Simulation summary

We ran rev-vdW-DF2 on the reaction CH3CH2OH* → CH3CHOH* + H* on Rh(111) precovered with 1.3 hfac per nm² (1.57 nm² cell, hfac: hexafluoroacetylacetonate) (remark: not checked against measurements) and found that its ΔEr (each adsorbed species calculated separately) is 0.06 eV.
When the reaction O-InMe2* + O3 → O-InMe(OOOMe)* (oxidant's insertion; following O-H* + InMe3 → O-InMe2* + CH4; the grafted In is bonded to one O and one OH of the surface) on hydroxylated bixbyite In2O3(111), with 3.4 bridging OH per nm² (1.78 nm² cell) is calculated with r²SCAN+rVV10 (remark: not checked against measurements), the reaction energy ΔE, separated reactants → product is -3.12 eV.
When the reaction Sc(cyclo[C(CH2)CHCHCHCH])* → Sc* + cyclo[C(CH2)CHCHCHCH]* on Sc/Si-terminated ScSi(010) (axes c < a < b) is calculated with rev-vdW-DF2 (remark: this method puts whole depositions too far uphill), the ΔEr (each adsorbed species calculated separately) is 1.08 eV.
We ran rev-vdW-DF2 on the elementary step CCHCHCHCC* + O* → CCCHCHCC* + OH* on Ir(100) (remark: not checked against measurements) and found that its ΔEr (each adsorbed species calculated separately) is -0.36 eV.
When the etch step *Al + *OH + HI(g) → *Al-I + H2O(g) (HI turning OH into H2O) on hydroxylated α-Al2O3(1-102), with 4.1 terminal OH and 4.1 bridging OH per nm² (1.22 nm² cell) is calculated with HSE06-D3(BJ)//r²SCAN+rVV10 (remark: not checked against measurements), the ΔE_rxn with reactants and products at infinite separation is -0.25 eV, the E(separated products) − E(separated reactants) at the best site found is -0.55 eV and the energy of the adsorbed products relative to the separated reactants is -1.68 eV.
We ran RPBE//rev-vdW-DF2 on N2O* → N2* + O* on Mo(110) already carrying 2.7 × 10¹⁴ CH2CHCH2/cm² (A = 1.12 nm²) (remark: not checked against measurements; an adsorbed state may be short-lived; it may split as it lands) and found that its ΔEr (each adsorbed species calculated separately) is -3.02 eV.
We ran rev-vdW-DF2//r²SCAN+rVV10 on the etch step (*N)2SiCl2 + HF(g) → (*N)SiCl2F + *NH (HF breaking the Si-N back bond; once the site has reacted with 1 HCl; the site also has a dative bond to *NH2) on β-Si3N4(0001) with 6.0 Cl and 6.0 NH per nm² (1.50 nm² cell) (remark: not checked against measurements; includes the relief of any strain from the step before; other bonds change too) and found that its ΔE (separated reactants → product) is -1.77 eV.
We ran r²SCAN on r²SCAN+rVV10 geometries on the reaction Hf-O + HBr → Hf-Br + H-O of one molecule with one Hf-O bond in HfSiO4 with an amorphous structure (at one 1.99 Å bond selected for a low transition-state energy, attacked Hf coordinated by 5 O, leaving O by 1 Si and 1 Hf, Hf–O–Si angle 109°) (remark: the same calculation in r2SCAN+rVV10 missed its lab check on reaction energies; a learned potential made the glass; other bonds change too; the search is unsure in glasses with a metal; the attacked bond doesn't fully break) and found that its energy change on reaction, starting from the free gas and the gas-free glass (negative when favoured) is -0.40 eV.